First-principles data

When the reaction Si2H6* + I* → SiH3SiH2* + HI* on Si-terminated TaSi2(10-12) precovered with 6.5 I per nm² (slab area 1.53 × 10⁻¹⁴ cm² per cell) is calculated with rev-vdW-DF2 (remark: not checked against measurements; the surface itself rearranges; an adsorbed state may be short-lived; the search may have missed a lower arrangement of the layer), the ΔrE for separately adsorbed species is 0.80 eV.

We ran r2SCAN+rVV10 on the reaction O-H* + MoCl5 → O-MoCl4* + HCl (first ligand exchange) on hydroxylated monoclinic HfO2(-111) surface with terminal and bridging OH densities of 2.3 and 2.3 nm⁻², respectively (slab model with a 1.31 nm² lateral cell) (remark: not checked against measurements; other bonds change too) and found that its reaction energy from separated reactants to separated products is -1.52 eV.